At the DFT (PBEsol) level, calcium lead hafnium oxide (CaPbHf₂O₆) (Pmm2) (remark: doubtful) shows a formation energy from the elements of -3.03 eV atom⁻¹.
According to MACE-MPA-0 (machine-learned potential), ordered Mg₀.₇₅Zn₀.₂₅O (Imm2) (under uniaxial strain of +2% in the [100] direction, other dimensions fixed) has an energy relative to the unstrained structure of 2.449 meV per atom and a uniaxial stress (+ tensile, − compressive) of 3.338 GPa.
At the rev-vdW-DF2 level, Rb2Pd3Te4 (Fddd) shows a mh* (harmonic average over directions) of 0.662 m_0.
At the DFT (PBE) level, magnesium copper oxide (MgCuO₂) (Ama2) shows a net magnetization of 0.23 Bohr magnetons per atom.